DFT results

Compound	Symmetry	System	Theory	Remark	Result
FeNiTi2O6	R3, no. 146	-	DFT (PBE)	-	total magnetic moment per atom 0.44 μB/atom
rock-salt ScN	Fm-3m	(001) surface, 13.6 Å film	LDA (VWN)	doubtful: it includes the strain energy of another functional's geometry	surface energy σ 1.55 J/m2
ZrTiO4	Pmc21	(110) surface, 3.6 Å film	MACE-MPA-0 (machine-learned potential)	doubtful	surface energy σ 0.42 J/m2
Cu2Bi2Al2S3Cl8	P6_3/m, no. 176	2D form, 1 layer thick	PBE+D3(BJ)	-	electron effective mass m* 0.58 mₑ
BaCoFeAs2	I-4m2, no. 119	(100) slab, 5.8 Å slab	BLYP	doubtful	work function Φ 2.70 eV
LaNbO4	I41/a	(001) surface, 8.8 Å film	rev-vdW-DF2	-	EA 3.21 eV
PdNi5	P2/m, no. 10	(001) slab, 6.1 Å slab	r2SCAN meta-GGA	-	total magnetic moment per atom 0.75 μB/atom
In4Te2SeS	Pm, no. 6	2D form, 1 layer thick	MACE-MPA-0+D3(BJ) (machine-learned potential)	-	formation enthalpy -0.33 eV/atom